Computed values

HfZrO4 (P-1), interstitial N, an ordered alloy
functional: DD-RSH-CAM
remark: a lower state may be missing; this method missed its lab check
(3+/2+) triple donor level above the valence band: 1.67 eV
(3+/2+) triple donor level below the conduction band: 4.85 eV
(2+/+) double donor level above the valence band: 2.88 eV
(2+/+) double donor level below the conduction band: 3.64 eV
(+/-) transition level above the valence band: 3.27 eV
(+/-) transition level below the conduction band: 3.24 eV

Y on N's site in free-standing monolayer h-BN
functional: rev-vdW-DF2
remark: the same atoms are lower as another defect; such values missed their lab check
(+/0) donor level above the valence band: 1.38 eV
defect level ε(+1/0) with respect to the vacuum level: -4.59 eV

an adatom of Bi on free-standing monolayer 1T-HfSe2
functional: r²SCAN+rVV10 + spin-orbit coupling
remark: its spin or shape changed in this method; such values missed their lab check
(2+/+) double donor level above the valence band: -0.42 eV
(2+/+) double donor level below the conduction band: 1.20 eV
defect level ε(+2/+1) with respect to the vacuum level: -6.13 eV
(+/0) donor level above the valence band: 0.62 eV
donor ionization energy (+/0): 0.16 eV
defect level ε(+1/0) with respect to the vacuum level: -5.10 eV

α-aluminum oxide, interstitial carbon atom, net spin 0 μB at charge +4 and 1 μB at charge +3, in a metastable form at charge +4
functional: HISS
remark: the same atoms are lower as another defect; an unsure charge correction; this method missed its lab check
(4+/3+) transition level above the valence band: 2.49 eV
(4+/3+) transition level below the conduction band: 6.96 eV

Pt vacancy in freestanding monolayer 1T-PtSe2
functional: rev-vdW-DF2
remark: depends on the cell's size; such values missed their lab check
(+/0) donor level above the valence band: 0.14 eV
donor ionization energy (+/0): 1.16 eV
defect level ε(+1/0) with respect to the vacuum level: -5.72 eV

γ-indium monoselenide, chlorine-on-selenium substitution, on the 3a site with 3 In neighbours at a mean 2.65 Å
functional: DD-RSH-CAM
remark: a charge may not be stable; this method missed its lab check
(+/-) transition level above the valence band: 1.35 eV
(+/-) transition level below the conduction band: 0.10 eV

β-silicon nitride, iridium-on-silicon substitution
functional: G0W0@r²SCAN + r²SCAN relaxation energies
remark: spin-orbit coupling matters here, and is left out; less sure for a partly filled d or f shell; an unsure finite-size correction; the carriers may be the host's own; a charge may not be stable; the host's gap may be too narrow; not converged with the cell's size; not checked against measurements
(4-/5-) transition level above the valence band: 5.84 eV

monoclinic HfO2 (P21/c), interstitial Hf, in its lowest form at each charge
functional: r²SCAN
remark: not checked against measurements
(3+/2+) triple donor level above the valence band: 3.13 eV
pressure coefficient of the energy separation from the VBM up to the (+3/+2) level: -19 meV/GPa
pressure dependence of the (+3/+2) level depth below E_C, d(E_C − E_T)/dP: 25 meV/GPa

diamond cubic Si (Fd-3m), Au on Si's site next to interstitial F, net spin 1 μB at charge +1 and 2 μB at charge 0
functional: HSE06
remark: it has rearranged away from the named sites; the spin is unsure
(+/0) donor level above the valence band: 0.39 eV
donor ionization energy (+/0): 0.75 eV

zinc telluride, hafnium-on-zinc substitution
functional: DD-RSH-CAM
remark: spin-orbit coupling matters here, and is left out; less sure for a partly filled d or f shell; a charge may not be stable
(-/2-) double acceptor level above the valence band: 2.67 eV
(-/2-) double acceptor level below the conduction band: 0.14 eV

gallium atom replacing sulfur in a free-standing 2H-WS2 monolayer
functional: HSE06
remark: such values missed their lab check
(+/0) donor level above the valence band: 0.77 eV
donor ionization energy (+/0): 1.59 eV
defect level ε(+1/0) with respect to the vacuum level: -5.34 eV
acceptor ionization energy (0/-): 1.81 eV
(0/-) acceptor level below the conduction band: 0.55 eV
defect level ε(0/-1) with respect to the vacuum level: -4.30 eV

2H-molybdenum disulphide, fluorine-on-sulfur substitution
functional: G0W0@r²SCAN + r²SCAN+rVV10 relaxation energies
remark: not converged with the cell's size; not checked against measurements
(+/0) donor level above the valence band: 0.67 eV

cubic scandia, interstitial arsenic atom
functional: DD-RSH-CAM
remark: a lower state may be missing; the guest may have taken a host atom's site; the host's gap may be too wide; this method missed its lab check
(+/3-) transition level above the valence band: 4.89 eV
(+/3-) transition level below the conduction band: 2.38 eV

4H-silicon carbide (No. 186), beryllium-on-carbon substitution, on the quasi-cubic site of C, net spin 1 μB at charge +3 and 0 μB at charge +2
functional: HISS
remark: it has rearranged away from the named sites; this method missed its lab check
(3+/2+) triple donor level above the valence band: 1.12 eV
(3+/2+) triple donor level below the conduction band: 2.56 eV

tetragonal rutile stannic oxide, interstitial chlorine atom
functional: DD-RSH-CAM
remark: a lower state may be missing; a charge may not be stable; the host's gap may be too wide; this method missed its lab check
(+/0) donor level above the valence band: 3.53 eV
donor ionization energy (+/0): 0.61 eV
acceptor ionization energy (0/-): 3.54 eV
(0/-) acceptor level below the conduction band: 0.60 eV

aluminum nitride, nickel-on-aluminum substitution, in its lowest form at each charge
functional: DD-r²SCAN
remark: not checked against measurements
(-/2-) double acceptor level above the valence band: 5.68 eV
pressure coefficient of the energy separation from the VBM up to the (-1/-2) level: 12 meV/GPa
pressure dependence of the (-1/-2) level depth below E_C, d(E_C − E_T)/dP: 32 meV/GPa

an extra Mo atom in amorphous TiO2, mean over cells' lowest sites
functional: DD-PBE0 on r²SCAN geometries
remark: not checked against measurements; a learned potential made the glass
(6+/5+) transition level above the valence band: 2.73 eV

gallium(III) nitride, defect pair of an interstitial fluorine atom and a phosphorus-on-nitrogen substitution, in its lowest form at each charge
functional: r²SCAN
remark: not checked against measurements
(3+/+) transition level above the valence band: 0.36 eV
pressure coefficient of the energy separation from the VBM up to the (+3/+1) level: -15 meV/GPa
pressure dependence of the (+3/+1) level depth below E_C, d(E_C − E_T)/dP: 51 meV/GPa

free-standing 1T-HfS2 monolayer with Sn at the S site
functional: r²SCAN+rVV10 + spin-orbit coupling
remark: depends on the cell's size; such values missed their lab check
(+/0) donor level above the valence band: 1.36 eV
donor ionization energy (+/0): 0.21 eV
defect level ε(+1/0) with respect to the vacuum level: -5.29 eV

hafnon (hafnium orthosilicate), interstitial fluorine atom
functional: DD-RSH-CAM
remark: a lower state may be missing; this method missed its lab check
(2+/+) double donor level above the valence band: 1.88 eV
(2+/+) double donor level below the conduction band: 6.99 eV
(+/-) transition level above the valence band: 3.39 eV
(+/-) transition level below the conduction band: 5.47 eV

cuprite copper(I) oxide, fluorine-on-oxygen substitution
functional: G0W0@r²SCAN + r²SCAN relaxation energies
remark: spin-orbit coupling matters here, and is left out; may be too deep; the carriers probably lie mostly on the host's atoms; not converged with the cell's size; not checked against measurements
acceptor ionization energy (0/-): 0.64 eV

monoclinic ZrO2 (P21/c), S on O's site, on the O site with 3 Zr neighbours at a mean 2.09 Å, net spin 1 μB at charge +5 and 0 μB at charge +4, in a metastable form at charge +4
functional: HISS
remark: it has rearranged away from the named sites; one charge is never the lowest (negative U); an unsure charge correction; the host itself traps this carrier about as well; this method missed its lab check
(5+/4+) transition level above the valence band: 0.97 eV
(5+/4+) transition level below the conduction band: 5.17 eV

ordered In0.125Al0.875N (No. 8), interstitial argon atom, an ordered alloy
functional: r²SCAN with HSE06 band edges
remark: the carriers may be the host's own; a lower state may be missing; an unsure finite-size correction; the host's gap may be too narrow
(2+/+) double donor level above the valence band: 0.73 eV
(2+/+) double donor level below the conduction band: 3.80 eV

2H-molybdenum ditelluride, interstitial magnesium atom
functional: HSE06
remark: a lower state may be missing; a less sure level; a charge may not be stable; this method missed its lab check
(2+/+) double donor level above the valence band: 0.87 eV
(2+/+) double donor level below the conduction band: 0.34 eV